DFT results

| compound | symmetry | system | theory | thermoelectric power from the band structure alone for 10¹⁹ electrons/cm³ at 900 K [μV/K] | transport effective mass at an electron density of 10¹⁹ cm⁻³ and 900 K [m_0] | Fermi surface complexity factor at an electron concentration of 10¹⁹ cm⁻³ and 900 K | (S²σ)_max for electron doping (CRTA, τ = 10 fs, T = 900 K) [μW/(cm K²)] | (S²σ)_max for electron doping along the highest-PF axis (CRTA, τ = 10 fs, T = 900 K) [μW/(cm K²)] | n-type power factor anisotropy at 900 K (best-axis peak over worst-axis value at the same doping) |
|---|---|---|---|---|---|---|---|---|---|
| V2O5 | P4_2/mbc | temperature: 900, bands: hse06, doping: 19 | Boltzmann transport at a constant relaxation time (r²SCAN's bands fitted to HSE06's, with spin-orbit coupling) | -470 | 1.85 | 0.6 | 14.4 | 16.1 | 1.2 |
| BiTlS4 | Ibca | temperature: 900, bands: hse06, doping: 19 | Boltzmann transport at a constant relaxation time (r²SCAN's bands fitted to HSE06's, with spin-orbit coupling) | -366 | 0.48 | 2.2 | 26.9 | 31.6 | 1.4 |
| AuAg2Ge2Si3P6 | I-42m | temperature: 900, bands: hse06, doping: 19 | Boltzmann transport at a constant relaxation time (r²SCAN's bands fitted to HSE06's, with spin-orbit coupling) | -391 | 0.39 | 2.9 | 36.6 | 37.5 | 1.1 |
| sulvanite-type TaCu3Te4 | - | temperature: 900, bands: hse06, doping: 19 | Boltzmann transport at a constant relaxation time (r²SCAN's bands fitted to HSE06's, with spin-orbit coupling) | -538 | 1.52 | 1.7 | 37.5 | 37.5 | 1.0 |
| ZrIBr | Cm | temperature: 900, bands: hse06, doping: 19 | Boltzmann transport at a constant relaxation time (r²SCAN's bands fitted to HSE06's, with spin-orbit coupling) | -524 | 0.86 | 3.8 | 65.5 | 75.6 | 1.3 |
| ordered Mg0.25Zn0.75Te | I-42m | temperature: 900, bands: hse06, doping: 19 | Boltzmann transport at a constant relaxation time (r²SCAN's bands fitted to HSE06's, with spin-orbit coupling) | -249 | 0.20 | 1.2 | 35.4 | 41.8 | 1.8 |
| ordered SnTe0.25Se1.75 | R3m | temperature: 900, bands: hse06, doping: 19 | Boltzmann transport at a constant relaxation time (r²SCAN's bands fitted to HSE06's, with spin-orbit coupling) | -288 | 0.40 | 2.1 | 33.6 | 34.8 | 1.1 |